Calculated properties

Calculations on N2O on hydroxylated α-quartz SiO2(0001) with 9.7 geminal (Q2) silanols per nm² (intact molecule, surface coverage 0.70 nm^-2) with RPBE-D3//r2SCAN+rVV10 (remark: the same calculation in r2SCAN+rVV10 missed its lab check) yield an adsorption energy E_ads (negative = exothermic) of -0.17 eV.